First-principles data

HISS run on regular Si atom (as a self-trapping site) near the interface of SiO2 on Si3N4, z = 0.8 Å into a-SiO2 (z = 0 at interface 2), bonding neighbors: 1 N, 3 O (remark: one site in one model; one charge is only metastable; the same calculation in HSE06 missed its lab check) finished: E(0/-1) − E_V, with E_V of amorphous Si3N4 = 5.31 eV